a-Ga-Zn-O (cation ratio Ga:Zn = 1:5), O atom (bonded to 4 Zn; 2.88 Å from the defect) at interstitial H (charge -1; as H on metal; nearest metals Zn at 1.6 Å, Zn at 1.7 Å, Ga at 3.3 Å, Zn at 3.4 Å and Zn at 3.5 Å)
functional: HSE06 on r²SCAN geometries
remark: such values missed their lab check; a learned potential made the glass; usually not the lowest form at this charge; includes a lasting rearrangement of the glass
oxygen-17 quadrupolar coupling C_Q: 2.39 MHz

amorphous In-Ga-Zn oxide (In:Ga:Zn = 4:2:3), O atom (bonded to 2 In and 1 Zn; 2.88 Å from the defect) at an O vacancy with one H 2.2 Å away (charge -1; as H on metal; the missing O was bonded to 1 In, 1 Ga and 2 Zn; the metals nearest to the vacant site are Zn at 1.4 Å, Ga at 1.5 Å, Zn at 2.0 Å, In at 2.4 Å and Zn at 3.4 Å)
functional: HSE06 on r²SCAN geometries
remark: such values missed their lab check; a learned potential made the glass; it may ionize in a larger cell; metals trap two of the electrons, and in HSE06 such forms are almost never as stable as charge +1
oxygen-17 quadrupolar coupling C_Q: 4.73 MHz

amorphous In-Zn oxide (In:Zn = 5:1), O atom (bonded to 2 In and 2 Zn; 3.19 Å from the defect) at an O vacancy (charge 0; the missing O was bonded to 2 In and 1 Zn; nearest metals Zn at 1.7 Å, In at 2.1 Å, In at 2.5 Å, Zn at 2.7 Å and In at 3.0 Å)
functional: LAK on r²SCAN geometries
remark: such values missed their lab check; a learned potential made the glass; it may ionize in a larger cell
oxygen-17 quadrupolar coupling C_Q: -2.92 MHz

amorphous In-Ga oxide (In:Ga = 1:1), O atom (bonded to 2 In and 1 Ga; 3.83 Å from the defect) at interstitial H (charge -1; as H on metal; nearest metals Ga at 1.8 Å, In at 1.9 Å, In at 3.0 Å, In at 3.6 Å and In at 3.7 Å)
functional: LAK on r²SCAN geometries
remark: such values missed their lab check; a learned potential made the glass; usually not the lowest form at this charge; includes a lasting rearrangement of the glass
oxygen-17 quadrupolar coupling C_Q: -2.38 MHz